DFT results

Q: What does r²SCAN give for N on O's site next to P on Si's site in HfSiO4 (I41/amd) (in its lowest form at each charge) (remark: not checked against measurements)?
A: The Ω_rel at q = 0 is -0.6 Å³, the formation energy sensitivity to equibiaxial tensile strain in the (001) plane for the defect with charge 0, ∂E_form/∂ε is -20 meV/%, the strain sensitivity of the defect formation energy under [100] uniaxial tensile stress, signed minimum over orientations (q = 0) is -12 meV/% and the strain sensitivity of the defect formation energy under [100] uniaxial tensile stress, signed maximum over orientations (q = 0) is -7 meV/%.